Simulation summary

| Formula | Space group | Theory | Remark | Result |
|---|---|---|---|---|
| PmTaO4 | P21/c | hybrid DFT (HSE06) | 4f levels left out | calculated Eg^dir 5.40 eV |
| Zr2Ir2SbAs | P-4m2 | hybrid DFT (HSE06) | - | calculated Eg^dir 1.58 eV |
| LiBF4 | I41/a | hybrid DFT (HSE06) | - | calculated Eg^dir 11.23 eV |
| BaLa2ZnS5 | I4/mcm | hybrid DFT (HSE06) | - | calculated Eg^dir 2.33 eV |
| RbNbSe2 | P63/mmc | hybrid DFT (HSE06) | - | calculated Eg^dir 1.38 eV; density 5.89 g/cc; decomposition energy ΔEd (compound minus competing phases) 79 meV per atom |
| PtTiS4 | P-3m1 | hybrid DFT (HSE06) | - | calculated Eg^dir 1.17 eV |
| Ca2(CO3)F2 | Pbcn | hybrid DFT (HSE06) | - | calculated Eg^dir 7.41 eV |
| Ba2IrTaO6 | Fm-3m | hybrid DFT (HSE06) | - | calculated Eg^dir 3.30 eV |
| calcite-type CdCO3 | - | hybrid DFT (HSE06) | - | calculated Eg^dir 5.63 eV |
| CaSiF6 | R3 | hybrid DFT (HSE06) | - | calculated Eg^dir 10.35 eV |
| Ca2TiGeN4 | I-4 | DFT (r2SCAN) | - | calculated Eg^dir 3.44 eV |
| Rb2Pt | P63/mmc | hybrid DFT (HSE06) | - | calculated Eg^dir 2.34 eV |
| Bi4SnSe7 | P-3m1 | hybrid DFT (HSE06) | - | calculated Eg^dir 0.74 eV |
| alpha-LiNbWO6 | - | hybrid DFT (HSE06) | - | calculated Eg^dir 3.98 eV |
| Mg6SbPN2 | I-42m | hybrid DFT (HSE06) | - | calculated Eg^dir 1.96 eV; calculated band gap including spin-orbit coupling 1.87 eV |
| PtRhSI5 | P-1 | hybrid DFT (HSE06) | - | calculated Eg^dir 1.21 eV |
| NaTiON | Pmmn | hybrid DFT (HSE06) | - | calculated Eg^dir 2.05 eV |
| Mg(N3)2 | Pnnm | hybrid DFT (HSE06) | - | calculated Eg^dir 5.11 eV |
| Zn5Te4I2 | P-4m2 | hybrid DFT (HSE06) | - | calculated Eg^dir 2.45 eV |
| MgPtF6 | R-3 | hybrid DFT (HSE06) | - | calculated Eg^dir 4.73 eV |
| Na2HgO2 | I4/mmm | hybrid DFT (HSE06) | - | calculated Eg^dir 2.99 eV |
| Na3LaS3 | I4132 | DFT (r2SCAN) | - | calculated Eg^dir 2.70 eV |
| CsSb4O6I | P6/mmm | hybrid DFT (HSE06) | - | calculated Eg^dir 3.62 eV |
| Sr2Be2AsP3 | Imm2 | DFT (r2SCAN) | - | calculated Eg^dir 0.40 eV |
| alpha-NaFeO2-type SrHfN2 | - | hybrid DFT (HSE06) | - | calculated Eg^dir 1.86 eV; calculated band gap including spin-orbit coupling 1.13 eV |
| Li3VS4 | I-42m | hybrid DFT (HSE06) | - | calculated Eg^dir 2.80 eV |
| PbTiS3 | Pnma | hybrid DFT (HSE06) | - | calculated Eg^dir 1.25 eV; calculated band gap including spin-orbit coupling 1.23 eV |
| orthorhombic Tl3PbBr5 | - | hybrid DFT (HSE06) | - | calculated Eg^dir 3.69 eV |
| TlLaGeS4 | P21 | hybrid DFT (HSE06) | - | calculated Eg^dir 3.22 eV; calculated band gap including spin-orbit coupling 3.05 eV |
| Li5CuI6 | P31m | hybrid DFT (HSE06) | - | calculated Eg^dir 4.54 eV |
| NbO2 | P21/c | hybrid DFT (HSE06) | - | calculated Eg^dir 1.53 eV |
| Sb3S4Cl | P21 | hybrid DFT (HSE06) | - | calculated Eg^dir 1.82 eV; calculated band gap including spin-orbit coupling 1.73 eV |